First-principles data

formula & space group & system & method & remark & result \\
\hline
SiF$_2$* on the Ni-terminated δ-Ni$_2$Si(100) surface (axes b < a < c) & - & - & RPBE//rev-vdW-DF2 & the same calculation in rev-vdW-DF2 missed its lab check & adsorption energy E$_{ads}$ (negative = bound) -1.76 eV; formation energy w.r.t. HF(g) + SiH$_4$(g) + H$_2$(g) -2.65 eV \\
2H-aluminum nitride & - & Sc substitutional on Al neighboring H in an interstitial position, charge +1, Cs symmetry, local vibrational mode: the 2nd highest of 3, a bend or wag of H across its bond to N & r²SCAN & - & harmonic vibrational wavenumber 992 1/cm \\
a free-standing (001) film of 6 cation layers cut from tetragonal (P42/nmc) Hf0.5Zr0.5O2 & - & indexed on a 3.6 × 3.6 × 5.2 Å cell, Hf and Zr in alternate planes, with 2 NH3 taken up on each face per 26 Å² cell & r²SCAN+rVV10 & not checked against measurements; the lowest empty level may be a vacuum state; it may have no barrier to the lower form; sensitive to the arrangement of H; only metastable; the k-mesh can miss a band edge & E$_{vac}$ − E$_{CBM}$ averaged over both faces 0.55 eV; theoretical band-gap energy (counting any surface states) 3.8 eV \\
hcp cobalt & P6$_3$/mmc, no. 194 & He in an interstitial position, most stable configuration on the diffusion path & RPBE & a rival form or path lies close; this method missed its lab check & trace of the relaxation volume tensor 8.1 Å³ \\
Si(100)-(2×1), with one H on each dimer atom, carrying the product of MoO2Br2 → MoOBr2(H)* + O* (with what it took from the surface in brackets) & - & reaction MoHOBr2* + H2 → MoH2OBr* + HBr, 1.18 nm² cell, gas at 10 Pa & transition-state theory on optB88-vdW//r²SCAN+rVV10 & not checked against measurements & log10 of the site-normalized net reaction rate in s⁻¹ at 150 °C, with competing channels neglected -8.7; log10 of the site-normalized net reaction rate in s⁻¹ at 250 °C, with competing channels neglected -6.6; log10 of the site-normalized net reaction rate in s⁻¹ at 350 °C, with competing channels neglected -5.1; log10 of the site-normalized net reaction rate in s⁻¹ at 450 °C, with competing channels neglected -4.0 \\
substitutional fluorine impurity (F_O) in low-density (5.24 g cm⁻³) amorphous InGaZnO$_4$ & - & O site with Ga–O = 1.91 Å, Zn–O = 1.95 Å and In–O = 2.17 Å before defect formation & r²SCAN & a learned potential made the glass; not checked against measurements; one site in one model & (+1/-1) defect level below the bottom of the conduction band -0.29 eV \\
Al-terminated RuAl(100) with an adsorbed I atom & - & - & detailed balance with unit sticking on optB88-vdW//rev-vdW-DF2 & the same calculation in rev-vdW-DF2 missed its lab check on binding energies & desorption rate constant at 200 °C, log10(k/s⁻¹) -19.3; desorption rate constant at 300 °C, log10(k/s⁻¹) -13.5; desorption rate constant at 400 °C, log10(k/s⁻¹) -9.5 \\
gaseous RhCp(C2H4)(CO)⁺ & - & doublet, cation of: carbonyl(cyclopentadienyl)(ethylene)rhodium & ωB97X-D3(BJ) & - & net Hirshfeld charge on the Rh atom 0.41 e; Hirshfeld partial charge on the cyclopentadienyl (Cp) ligand 0.31 e; Hirshfeld fragment charge q(C2H4) 0.17 e; CO ligand charge (Hirshfeld) 0.11 e; Rh Hirshfeld spin population 0.58; Hirshfeld α − β electron population of the cyclopentadienyl ligand 0.29 \\
gas-phase dissociation S(OH)(OiPr) → S(OiPr) + OH & - & - & r²SCAN-D4//ωB97X-D3(BJ) & not checked against measurements & bond dissociation energy (BDE) at 0 K 2.97 eV \\
intermediate in the aqueous cleavage of the Si-C bond of SiF3-CH(SiH3)2 (a cluster model of SiC or SiCO) by HF & - & 3 further explicit waters, etchant at 1 mol/L, associative path; at this point: adduct & ωB97M-V/SMD//B3LYP-D4 & - & Wiberg bond index of the Si–C bond to the leaving group 0.74; IAO charge on the central Si atom 1.96 e; IAO charge on the leaving C -1.31 e \\
gaseous PH(tBu)⁺ & - & rearranged, cation of: (tert-butyl)hydridophosphorus & ωB97M-V//ωB97X-D3(BJ) & - & lowest-energy spin multiplicity 1 \\
SiClF* → SiF* + Cl* step on the Si-terminated PtSi(011) slab (axes b < a < c) & - & - & RPBE//rev-vdW-DF2 & not checked against measurements & ΔE$_{rxn}$ (species adsorbed separately) -0.38 eV \\